Simulation summary

Compound; System; Theory; Remark; log10(R_W(110)/R_Si3N4) for uptake at 150 °C; log10(R_W(110)/R_Si3N4) for uptake at 250 °C; log10(R_W(110)/R_Si3N4) for uptake at 350 °C
adsorbate-free W(110) against non-crystalline Si3N4 with 4.3 NH2 and 4.3 NH per square nanometre; "initial uptake of bis(cyclopentadienyl)dihydridomolybdenum after the inhibitor bis(dimethylamino)dimethylsilane (100 Pa; a full layer wherever it stays), precursor at 10 Pa"; transition-state theory on r2SCAN+rVV10 (no better than guessing on published processes); "this method missed its lab check on sticking probabilities; first steps on ideal surfaces, not a film's selectivity; one patch of a glass that a learned potential made; the slab has a lower form; this approach missed its lab check on selectivity; uptake on W(110) may be too high"; 15.1; 12.3; 10.4